Simulation summary

When Li2ZnSnSeTe3 (Cm) is calculated with DFT (r2SCAN), the min. optical phonon freq. at Γ (imag. as negative) is 51.88 1/cm.